At the r2SCAN + transition-state theory level, interstitial hydrogen in amorphous InGaZnO₄ quenched at 3 K/ps (168-atom supercell, sample 4) (remark: a learned potential made the glass; the activation energy is too high, to judge by measurements) shows a log10(D [cm²/s]) (q = +1, T = 100 °C) of -17.5, a log10(D [cm²/s]) (q = +1, T = 200 °C) of -14.1, a log10(D [cm²/s]) (q = +1, T = 300 °C) of -11.8 and a log10(D [cm²/s]) (q = +1, T = 400 °C) of -10.2.